1. bare Ru(10-10), MoO2Cl2 adsorbed on a full inhibitor layer of aniline (bound by aniline → C6H6N* + ½ H2; 3.3 per nm²), less one molecule per cell,, 0.92 nm² cell: r²SCAN+rVV10 (remark: not checked against measurements; r2SCAN+rVV10's magnetism here may be an artefact) molecular adsorption energy (negative if bound) -2.57 eV
2. hydroxyl-covered hexagonal La2O3(0001) (OH coverage 10.0 nm⁻²), tetrakis(dimethylamido)hafnium adsorbed on a full inhibitor layer of butanethiol (bound by BuSH + OH* → C4H9S* + H2O; 5.8 per nm²), less one molecule per cell,, 1.20 nm² surface unit cell: optB88-vdW//r²SCAN+rVV10 (remark: not checked against measurements; the slab has a lower form; the surface has many forms, and lower ones may exist) molecular adsorption energy (negative if bound) -1.01 eV
3. bare Cu(100), MoCl5 adsorbed on a full inhibitor layer of (dimethylamino)trimethylsilane (bound by SiMe3(NMe2) → SiC5H14N* + ½ H2; 2.0 per nm²), less one molecule per cell,, 1.01 nm² cell: r²SCAN+rVV10 (remark: not checked against measurements) molecular adsorption energy (negative if bound) -4.73 eV
4. wurtzite CoO(0001) with 5.7 bridging OH per nm² (a model of cobalt's native oxide), carrying the product of MoOF4 → MoOF3* + F*, H2 adsorbed, 1.40 nm² surface unit cell: r²SCAN+rVV10 (remark: not checked against measurements; the precursor's own reaction is doubtful) molecular adsorption energy (negative if bound) -0.10 eV
5. a-SiO2 (4.1 OH/nm²), HfCl4 adsorbed on a full inhibitor layer of benzoic acid (bound by PhCOOH + OH* → C7H5O2* + H2O; 3.4 per nm²), less one molecule per cell,, 1.45 nm² surface unit cell: rev-vdW-DF2//r²SCAN+rVV10 (remark: not checked against measurements; one patch of a glass that a learned potential made; the slab has a lower form) molecular adsorption energy (negative if bound) -1.36 eV
6. (110) face of tungsten with a half monolayer of atomic oxygen adsorbed in threefold hollow positions (2×1 periodicity), MoOCl4 adsorbed, 1.13 nm² surface unit cell: rev-vdW-DF2//r²SCAN+rVV10 (remark: not checked against measurements; a structure isn't fully relaxed; includes a rearrangement of the surface) molecular adsorption energy (negative if bound) -2.46 eV
7. GaN(0001) slab in which three of every four top gallium atoms carry OH and the fourth carries H2O, HfCl4 adsorbed, 1.05 nm² surface unit cell: optB88-vdW//r²SCAN+rVV10 (remark: not checked against measurements; includes a surface proton's move; the polar slab has an unscreened field; the slab has a lower form) molecular adsorption energy (negative if bound) -1.92 eV
8. bare TiN(100), MoCl5 adsorbed on a full inhibitor layer of butylamine (bound by BuNH2 → C4H10N* + ½ H2; 5.6 per nm²), less one molecule per cell,, 1.78 nm² cell: r²SCAN+rVV10 (remark: not checked against measurements) molecular adsorption energy (negative if bound) -3.64 eV
9. Cu2O(100) with a bridging-OH density of 5.6 nm⁻² (copper native-oxide model), holding the O-MoF5* left when MoF6 reacts with O-H* and releases HF, H2 adsorbed, 1.43 nm² surface unit cell: rev-vdW-DF2//r²SCAN+rVV10 (remark: not checked against measurements; the precursor's own reaction is doubtful) molecular adsorption energy (negative if bound) -0.05 eV
10. distorted bare cubic TaN(100) surface, MoO2Cl2 adsorbed on a full inhibitor layer of (dimethylamino)trimethylsilane (bound by SiMe3(NMe2) → SiC5H14N* + ½ H2; 1.9 per nm²), less one molecule per cell,, 1.54 nm² surface unit cell: optB88-vdW//r²SCAN+rVV10 (remark: not checked against measurements; a better pose may have been missed; its electronic state is in doubt; the ideal slab's distortion is peculiar to this cell) molecular adsorption energy (negative if bound) -5.05 eV
11. hydroxylated monoclinic ZrO2(-111) facet bearing 4.5 bridging OH groups per square nanometer, H2 adsorbed on a full inhibitor layer of ethanol (bound by EtOH + OH* → C2H5O* + H2O; 4.5 per nm²), 1.33 nm² surface unit cell: HSE06-D3(BJ)//r²SCAN+rVV10 (remark: r2SCAN+rVV10 missed its lab check on layers' densities and losses) molecular adsorption energy (negative if bound) -0.14 eV
12. bare Co(0001) surface, dicarbonyl(cyclopentadienyl)(ethyl)ruthenium adsorbed, 0.84 nm² surface unit cell: RPBE//r²SCAN+rVV10 (remark: not checked against measurements) molecular adsorption energy (negative if bound) 0.43 eV
13. disordered RuO2 layer on Ru(0001), with 3.8 OH per nm² (a model of ruthenium's native oxide), H2 adsorbed on a full inhibitor layer of butanethiol (bound by BuSH + OH* → C4H9S* + H2O; 3.8 per nm²), 1.57 nm² cell: optB88-vdW//r²SCAN+rVV10 (remark: r2SCAN+rVV10 missed its lab check on layers' densities and losses; a structure isn't fully relaxed; its electronic state is in doubt; one patch of a glass that a learned potential made) molecular adsorption energy (negative if bound) -0.23 eV
14. amorphous Si3N4 bearing 4.3 fluorine atoms and 4.3 NH groups per square nanometer, bis(cyclopentadienyl)ruthenium adsorbed, 1.16 nm² surface unit cell: r²SCAN+rVV10 (remark: not checked against measurements; one patch of a glass that a learned potential made; the slab has a lower form) molecular adsorption energy (negative if bound) -0.67 eV
15. amorphous Al2O3 with 7.2 OH per nm², carrying the product of Mo(MeCp)(CO)2(NO) → Mo(MeCp)(CO)(NO)* + CO, H2 adsorbed, 1.11 nm² surface unit cell: rev-vdW-DF2//r²SCAN+rVV10 (remark: not checked against measurements; one patch of a glass that a learned potential made; the slab has a lower form) molecular adsorption energy (negative if bound) -0.11 eV
16. bare Mo(110), H2 adsorbed on a full inhibitor layer of C6H6 (bound by C6H6 → C6H5* + ½ H2; 2.6 per nm²), 1.54 nm² cell: RPBE//r²SCAN+rVV10 (remark: r2SCAN+rVV10 missed its lab check on layers' densities and losses) molecular adsorption energy (negative if bound) 0.07 eV
17. a-HfO2 (6.7 OH/nm²), trimethylgallium adsorbed on a full inhibitor layer of butanethiol (bound by BuSH + OH* → C4H9S* + H2O; 3.3 per nm²), 1.19 nm² surface unit cell: ωB97M-V//r²SCAN+rVV10 (remark: not checked against measurements; one patch of a glass that a learned potential made) molecular adsorption energy (negative if bound) -0.97 eV
18. Si0.5Ge0.5(100), with OH on each dimer's Si and H on its Ge, on alternate sides of the row, bis(ethylcyclopentadienyl)ruthenium adsorbed, 1.22 nm² cell: optB88-vdW//r²SCAN+rVV10 (remark: not checked against measurements; one random arrangement of the alloy) molecular adsorption energy (negative if bound) -1.15 eV
19. hydroxylated rutile SnO2 (110) slab with 4.7 terminal OH/nm² and 4.7 bridging OH/nm², MoO2Cl2 adsorbed on a full inhibitor layer of (dimethylamino)trimethylsilane (bound by SiMe3(NMe2) + H* → SiC3H9* + C2H7N; 2.3 per nm²), less one molecule per cell,, 1.29 nm² surface unit cell: rev-vdW-DF2//r²SCAN+rVV10 (remark: not checked against measurements; sensitive to the slab's thickness) molecular adsorption energy (negative if bound) -0.58 eV
20. silicon (100)-(2×1) surface in which every dimer carries one OH group and one hydrogen atom (OH always on the same side of the row), (cyclopentadienyl)tris(dimethylamido)hafnium adsorbed, 1.18 nm² surface unit cell: ωB97M-V//r²SCAN+rVV10 (remark: not checked against measurements) molecular adsorption energy (negative if bound) -1.06 eV
21. bare WC(0001), ending in W, Mo(CO)6 adsorbed, 0.88 nm² cell: RPBE//r²SCAN+rVV10 (remark: not checked against measurements) molecular adsorption energy (negative if bound) -1.72 eV
22. bare Pt(111) surface, MoO2Cl2 adsorbed on a full inhibitor layer of butylphosphonic acid (bound by BuPO3H2 → PC4H10O3* + ½ H2; 4.8 per nm²), 1.67 nm² surface unit cell: r²SCAN+rVV10 (remark: not checked against measurements) molecular adsorption energy (negative if bound) -0.78 eV
23. native oxide of molybdenum, modeled as amorphous MoO3 with 4.1 OH per nm², bis(ethylcyclopentadienyl)ruthenium adsorbed on a full inhibitor layer of acetic acid (bound by AcOH + OH* → C2H3O2* + H2O; 4.1 per nm²), 1.46 nm² surface unit cell: r²SCAN+rVV10 (remark: not checked against measurements; a structure isn't fully relaxed; its electronic state is in doubt; one patch of a glass that a learned potential made; the reference layer relaxed to a lower form) molecular adsorption energy (negative if bound) -0.70 eV
24. (0001)-oriented wurtzite ZnO with a hydroxyl-terminated surface carrying 5.6 bridged OH groups/nm², tetrakis(ethylmethylamido)hafnium adsorbed, 1.08 nm² surface unit cell: HSE06-D3(BJ)//r²SCAN+rVV10 (remark: not checked against measurements; includes a rearrangement of the surface; the polar slab has an unscreened field) molecular adsorption energy (negative if bound) -3.34 eV